Calculated properties

## aqueous-phase reaction with reactants H3PO4 + Hf(OH)3(OHfF(OH)2) and products P(O)(OH)2(OHfF(OH)2) + Hf(OH)4, undissociated molecules at 1 mol/L in pure water, no explicit solvent
LC-ωPBE-D3(BJ)/SMD//B3LYP-D4 results
remark: checked against only a few measurements
Gibbs energy of reaction at 25 °C: -17.9 kJ/mol

## Si(OH)2(CH3)(OSiH3) + NH3 reaction yielding Si(OH)2(CH3)(NH2) + SiH3(OH) in water, undissociated molecules at 1 mol/L in pure water, no explicit solvent
ωB97M-V/SMD//B3LYP-D4 results
remark: checked against only a few measurements
Gibbs energy of reaction at 25 °C: 54.1 kJ/mol
electronic energy of reaction: 59.9 kJ/mol

## aqueous process that converts HCl + Zn(OH)(OSn(OH)3)(H2O)2 to SnCl(OH)3 + Zn(OH)2(H2O)2, undissociated molecules at 1 mol/L in pure water, no explicit solvent
ωB97M-V/C-PCM//B3LYP-D4 results
remark: checked against only a few measurements
Gibbs energy of reaction at 25 °C: -40.7 kJ/mol

## the aqueous reaction H2O + SnH3(SiH3) → SiH3(OH) + SnH4, undissociated molecules at 1 mol/L in pure water, no explicit solvent
DLPNO-CCSD(T)/CBS//B3LYP-D4 plus ωB97M-V/SMD solvation results
remark: checked against only a few measurements
Gibbs energy of reaction at 25 °C: -53.8 kJ/mol

## aq. reaction forming SiF4 plus As(OH)3 from HF plus SiF3(OAs(OH)2), undissociated molecules at 1 mol/L in pure water, no explicit solvent
ωB97M-V/C-PCM//B3LYP-D4 results
remark: checked against only a few measurements
Gibbs energy of reaction at 25 °C: -14.4 kJ/mol

## SiF(SiH3)3 + H2O reaction yielding SiF(OH)(SiH3)2 + SiH4 in water, undissociated molecules at 1 mol/L in pure water, no explicit solvent
ωB97M-V/SMD//B3LYP-D4 results
remark: checked against only a few measurements
Gibbs energy of reaction at 25 °C: -101.8 kJ/mol
electronic energy of reaction: -86.4 kJ/mol

## the aqueous reaction H2O2 + Sn(OH)3(NHSn(OH)3) → Sn(OH)3(OOH) + Sn(OH)3(NH2), undissociated molecules at 1 mol/L in pure water, no explicit solvent
ωB97M-V/SMD//B3LYP-D4 results
remark: checked against only a few measurements
Gibbs energy of reaction at 25 °C: 1.9 kJ/mol
electronic energy of reaction: 15.1 kJ/mol

## H2O + SiH(OH)2(OSiH3) reaction yielding SiH3(OH) + SiH(OH)3 in water, undissociated molecules at 1 mol/L in pure water, no explicit solvent
ωB97M-V/C-PCM//B3LYP-D4 results
remark: checked against only a few measurements
Gibbs energy of reaction at 25 °C: 4.9 kJ/mol

## solution-phase reaction Ti(OH)3(OTi(OH)3) + H3PO4 = Ti(OH)3(OP(O)(OH)2) + Ti(OH)4 (as written, in water), undissociated molecules at 1 mol/L in pure water, no explicit solvent
ωB97M-V/C-PCM//B3LYP-D4 results
remark: checked against only a few measurements
Gibbs energy of reaction at 25 °C: 4.9 kJ/mol

## the aqueous reaction SiF3(OSiH3) + NH2OH → SiF3(ONH2) + SiH3(OH), undissociated molecules at 1 mol/L in pure water, no explicit solvent
DLPNO-CCSD(T)/CBS//B3LYP-D4 plus ωB97M-V/SMD solvation results
remark: checked against only a few measurements
Gibbs energy of reaction at 25 °C: 20.9 kJ/mol

## aq. reaction forming Hf(NH2)4 plus Hf(NH2)3(OOH) from H2O2 plus Hf(NH2)3(NHHf(NH2)3), undissociated molecules at 1 mol/L in pure water, no explicit solvent
LC-ωPBE-D3(BJ)/SMD//B3LYP-D4 results
remark: checked against only a few measurements
Gibbs energy of reaction at 25 °C: -60.4 kJ/mol

## aqueous process that converts H2O + Ga(OH)2(OGaF(OH)(H2O))(H2O) to GaF(OH)2(H2O) + Ga(OH)3(H2O), undissociated molecules at 1 mol/L in pure water, no explicit solvent
PBE0-D3(BJ)/SMD//B3LYP-D4 results
remark: checked against only a few measurements
Gibbs energy of reaction at 25 °C: 39.5 kJ/mol

## SiF2(SiH3)2 + HOCl reaction yielding HCl + SiF2(SiH3)(OSiH3) in water, undissociated molecules at 1 mol/L in pure water, no explicit solvent
ωB97M-V/C-PCM//B3LYP-D4 results
remark: checked against only a few measurements
Gibbs energy of reaction at 25 °C: -470.3 kJ/mol

## HCl + GeH3(OH) reaction yielding H2O + GeH3Cl in water, undissociated molecules at 1 mol/L in pure water, no explicit solvent
LC-ωPBE-D3(BJ)/SMD//B3LYP-D4 results
remark: checked against only a few measurements
Gibbs energy of reaction at 25 °C: -48.2 kJ/mol

## aq. reaction forming HfBr(OH)3 plus Hf(OH)4 from HBr plus Hf(OH)3(OHf(OH)3), undissociated molecules at 1 mol/L in pure water, no explicit solvent
r2SCAN-D4/SMD//B3LYP-D4 results
remark: checked against only a few measurements
Gibbs energy of reaction at 25 °C: -34.7 kJ/mol

## the aqueous reaction HF + H10O7Si5 (SMILES O[Si]1(O)O[SiH2]O[SiH2]O[SiH2]O[SiH2]O1) → SiF(OH)2(OSiH2OSiH2OSiH2OSiH2OH), undissociated molecules at 1 mol/L in pure water, no explicit solvent
PBE0-D3(BJ)/SMD//B3LYP-D4 results
remark: checked against only a few measurements; the continuum hydrates HF too weakly
Gibbs energy of reaction at 25 °C: -8.6 kJ/mol

## aq. reaction forming Zr(OH)3(OOH) plus Zr(OH)3(NH2) from H2O2 plus Zr(OH)3(NHZr(OH)3), undissociated molecules at 1 mol/L in pure water, no explicit solvent
DLPNO-CCSD(T)/CBS//B3LYP-D4 plus ωB97M-V/SMD solvation results
remark: checked against only a few measurements
Gibbs energy of reaction at 25 °C: -83.9 kJ/mol

## HF + SiF(NHSiH3)3 reaction yielding SiF2(NHSiH3)2 + SiH3(NH2) in water, undissociated molecules at 1 mol/L in pure water, no explicit solvent
LC-ωPBE-D3(BJ)/SMD//B3LYP-D4 results
remark: checked against only a few measurements; the continuum hydrates HF too weakly
Gibbs energy of reaction at 25 °C: -59.2 kJ/mol

## the aqueous reaction H2O + Sn(OH)3(OSnF(OH)2) → SnF(OH)3 + Sn(OH)4, undissociated molecules at 1 mol/L in pure water, no explicit solvent
PBE0-D3(BJ)/SMD//B3LYP-D4 results
remark: checked against only a few measurements
Gibbs energy of reaction at 25 °C: -6.8 kJ/mol

## the aqueous reaction H2O + Si(OH)3(OSiF2(OSi(OH)3)) → Si(OH)4 + Si(OH)3(OSiF2(OH)), undissociated molecules at 1 mol/L in pure water, no explicit solvent
ωB97M-V/SMD//B3LYP-D4 results
remark: checked against only a few measurements
Gibbs energy of reaction at 25 °C: 4.5 kJ/mol
electronic energy of reaction: 34.1 kJ/mol

## HF + Ge(GeH3)4 reaction yielding GeF(GeH3)3 + GeH4 in water, undissociated molecules at 1 mol/L in pure water, no explicit solvent
PBE0-D3(BJ)/SMD//B3LYP-D4 results
remark: checked against only a few measurements; the continuum hydrates HF too weakly
Gibbs energy of reaction at 25 °C: 4.4 kJ/mol

## the aqueous reaction HF + Si(OH)3(OGa(OH)2(H2O)) → Si(OH)4 + GaF(OH)2(H2O), undissociated molecules at 1 mol/L in pure water, no explicit solvent
LC-ωPBE-D3(BJ)/SMD//B3LYP-D4 results
remark: checked against only a few measurements; the continuum hydrates HF too weakly
Gibbs energy of reaction at 25 °C: -29.7 kJ/mol

## H2O + Si(OH)2(GeH3)2 reaction yielding Si(OH)3(GeH3) + GeH4 in water, undissociated molecules at 1 mol/L in pure water, no explicit solvent
ωB97M-V/SMD//B3LYP-D4 results
remark: checked against only a few measurements
Gibbs energy of reaction at 25 °C: -110.1 kJ/mol
electronic energy of reaction: -93.9 kJ/mol

## the aqueous reaction CH3C(O)OOH + GeH2F(GeH3) → CH3COOH + GeHF(OH)(GeH3), undissociated molecules at 1 mol/L in pure water, no explicit solvent
r2SCAN-D4/SMD//B3LYP-D4 results
remark: checked against only a few measurements
Gibbs energy of reaction at 25 °C: -367.6 kJ/mol

## Si(NH2)4 + H3PO4 → NH3 + Si(NH2)3(OP(O)(OH)2) in aqueous solution, undissociated molecules at 1 mol/L in pure water, no explicit solvent
PBE0-D3(BJ)/SMD//B3LYP-D4 results
remark: checked against only a few measurements
Gibbs energy of reaction at 25 °C: -88.6 kJ/mol

## aq. reaction forming Hf(OH)3(OOH) plus Ti(OH)4 from H2O2 plus Ti(OH)3(OHf(OH)3), undissociated molecules at 1 mol/L in pure water, no explicit solvent
ωB97M-V/SMD//B3LYP-D4 results
remark: checked against only a few measurements
Gibbs energy of reaction at 25 °C: 11.7 kJ/mol
electronic energy of reaction: 26.5 kJ/mol

## HF + SiH4 reaction yielding SiH3F + H2 in water, undissociated molecules at 1 mol/L in pure water, no explicit solvent
ωB97M-V/SMD//B3LYP-D4 results
remark: checked against only a few measurements; the continuum hydrates HF too weakly
Gibbs energy of reaction at 25 °C: -87.5 kJ/mol
electronic energy of reaction: -84.5 kJ/mol

## Si(OH)3(SiH2CH3) + H2O reaction yielding SiH3(CH3) + Si(OH)4 in water, undissociated molecules at 1 mol/L in pure water, no explicit solvent
ωB97M-V/SMD//B3LYP-D4 results
remark: checked against only a few measurements
Gibbs energy of reaction at 25 °C: -133.1 kJ/mol
electronic energy of reaction: -117.2 kJ/mol

## solution-phase reaction Si(OH)3(OB(OH)2) + H3PO4 = Si(OH)3(OP(O)(OH)2) + B(OH)3 (as written, in water), undissociated molecules at 1 mol/L in pure water, no explicit solvent
ωB97M-V/C-PCM//B3LYP-D4 results
remark: checked against only a few measurements
Gibbs energy of reaction at 25 °C: -3.9 kJ/mol

## Br2 + SiF2(SiH3)2 reaction yielding SiF2Br(SiH3) + SiH3Br in water, undissociated molecules at 1 mol/L in pure water, no explicit solvent
ωB97M-V/C-PCM//B3LYP-D4 results
remark: checked against only a few measurements
Gibbs energy of reaction at 25 °C: -296.0 kJ/mol

## the aqueous reaction Si(NH2)3(NHSi(OH)3) + H3PO4 → Si(NH2)3(OP(O)(OH)2) + Si(OH)3(NH2), undissociated molecules at 1 mol/L in pure water, no explicit solvent
PBE0-D3(BJ)/SMD//B3LYP-D4 results
remark: checked against only a few measurements
Gibbs energy of reaction at 25 °C: -71.5 kJ/mol

## Br2 + Ga(OH)2(PH2)(H2O) reaction yielding PH2Br + GaBr(OH)2(H2O) in water, undissociated molecules at 1 mol/L in pure water, no explicit solvent
PBE0-D3(BJ)/SMD//B3LYP-D4 results
remark: checked against only a few measurements
Gibbs energy of reaction at 25 °C: -201.0 kJ/mol